monoclinic FeSi2Zr2 (C2/m), neutral antisite Fe on the Si sublattice (FeSi) (9-fold site), vs. pure elements, 30 atoms/cell
functional: r²SCAN
formation energy: 2.34 eV

tetragonal Co2CrFe (P4/mmm), neutral antisite Co on the Cr sublattice (CoCr), vs. pure elements, 32 atoms/cell
functional: PET-OMat-S (machine-learned potential)
formation energy: 0.26 eV

cubic AgIrScZr (F-43m), neutral antisite Ag on the Zr sublattice (AgZr), vs. pure elements, 32 atoms/cell
functional: PBEsol
formation energy: 0.61 eV

rhombohedral BeCdMg2S4 (R3m), neutral antisite Mg on the Be sublattice (MgBe) (site 1 of 2), vs. pure elements, 64 atoms/cell
functional: PET-OMat-S (machine-learned potential)
formation energy: -1.37 eV

orthorhombic CoNi2Rb2S4 (Fmmm), neutral antisite Ni on the Co sublattice (NiCo), vs. pure elements, 36 atoms/cell
functional: r2SCAN+rVV10
formation energy: -0.30 eV

cubic AsCu3S4 (P-43m), neutral interstitial K (K_i), vs. pure elements, 32 atoms/cell
functional: PBEsol
formation energy: 1.15 eV

monoclinic CaLa3O12Ti4 (Pm), neutral O-site vacancy (VO) (site 6 of 8), vs. pure elements, 40 atoms/cell
functional: PBEsol
formation energy: 6.15 eV

tetragonal LaPt2Zn4 (P4_2/mnm), neutral interstitial Ar (Ar_i), vs. pure elements, 28 atoms/cell
functional: r²SCAN
formation energy: 5.44 eV

trigonal Al8LaSc3 (P3m1), neutral Sc-site vacancy (VSc) (next to 12 Al, 1 La and 3 Sc), vs. pure elements, 36 atoms/cell
functional: LDA
remark: doubtful: it includes the strain energy of another functional's geometry
formation energy: 2.79 eV

trigonal Ag3Au3In2 (P3m1), neutral In-site vacancy (VIn) (next to 3 Ag and 6 In), vs. pure elements, 32 atoms/cell
functional: PET-MAD-S 1.6 (machine-learned potential)
formation energy: -0.16 eV

cubic CrMn4W (F-43m), neutral antisite W on the Mn sublattice (WMn), vs. pure elements, 24 atoms/cell
functional: r2SCAN+rVV10
remark: doubtful: the cells may differ in a second way, such as a distortion that only some of them made, so their differences needn't come from the stated change
formation energy: 0.48 eV

hexagonal Cu2InMg (P6_3/mmc), neutral antisite Mg on the In sublattice (MgIn), vs. pure elements, 32 atoms/cell
functional: r²SCAN
formation energy: 0.24 eV

orthorhombic AgMg3Rh (Cmcm), neutral Mg-site vacancy (VMg) (next to 2 Ag, 9 Mg and 3 Rh), vs. pure elements, 30 atoms/cell
functional: HSE06
remark: doubtful: it includes the strain energy of another functional's geometry
formation energy: 1.73 eV

Ba2Se3 (Cmc21), neutral Ba vacancy, 30-atom cell, Se-rich
functional: PET-OMAD-S (machine-learned potential)
formation energy: 0.45 eV

monoclinic ordered Sn0.125Ge0.75Si0.125 (Cm), neutral Si-site vacancy (VSi) (next to 4 Ge), vs. pure elements, 48 atoms/cell
functional: r²SCAN
remark: doubtful: a label or description may not fit the structure that was computed
formation energy: 2.50 eV

tetragonal Sb2TiV5 (P-4m2), neutral antisite vanadium on the Ti sublattice, vs. pure elements, 32 atoms/cell
functional: MACE-MPA-0 (machine-learned potential)
formation energy: 0.36 eV